Calculated properties

| crystal | system | functional | remark | log_10 k(100 °C) for barrier crossing by the adsorbed reactant (k in s⁻¹) | log_10 k(200 °C) for barrier crossing by the adsorbed reactant (k in s⁻¹) | log_10 k(300 °C) for barrier crossing by the adsorbed reactant (k in s⁻¹) | log_10 k(400 °C) for barrier crossing by the adsorbed reactant (k in s⁻¹) |
|---|---|---|---|---|---|---|---|
| OH-terminated α-cristobalite SiO$_{2}$(101) with 4.9 OH nm⁻² as single silanols | reaction O-H* + In(acac)3 → O-In(acac)2* + Hacac (first ligand exchange), simulation cell of area 1.63 nm² | transition-state theory on r2SCAN+rVV10 | this method missed its lab check on barriers; a higher saddle may lie on the way; the products lie above the transition state | 9.7 | 10.3 | 10.7 | 11.0 |